lead zirconate (#99), on the lattice of PbTiO3; PBEsol; calculated band gap: 2.01 eV